When Ga4C3 in R-3m (gap: own, wavelength: 365, period: 100, width: 30, height: 150) is calculated with Meep, on r²SCAN, the WGP extinction ratio at 365 nm is 18.3 dB and the wire grid polarizer transmission (365 nm) is 69 %. When Y4SbTe3 in R-3m is calculated with Meep, on r²SCAN, the WGP extinction ratio at 365 nm is 14.2 dB and the wire grid polarizer transmission (365 nm) is 72 %. We ran Meep, on r²SCAN on anti-CdI2-type OTi2 and found that its WGP extinction ratio at 365 nm is 34.1 dB and its wire grid polarizer transmission (365 nm) is 64 %. When antiperovskite CEr3Tl is calculated with Meep, on r²SCAN, the WGP extinction ratio at 365 nm is 30.6 dB and the wire grid polarizer transmission (365 nm) is 66 %. When Rh2Se3 in No. 60 is calculated with Meep, on r²SCAN, the WGP extinction ratio at 365 nm is 35.8 dB and the wire grid polarizer transmission (365 nm) is 65 %. When CrMnSb2 in P-3m1 is calculated with Meep, on r²SCAN, the WGP extinction ratio at 365 nm is 27.3 dB and the wire grid polarizer transmission (365 nm) is 65 %. When Ag2AuHf2 in No. 63 is calculated with Meep, on r²SCAN, the WGP extinction ratio at 365 nm is 24.0 dB and the wire grid polarizer transmission (365 nm) is 65 %. We ran Meep, on r²SCAN on Mn3Ta5 in No. 123 and found that its WGP extinction ratio at 365 nm is 37.4 dB and its wire grid polarizer transmission (365 nm) is 67 %.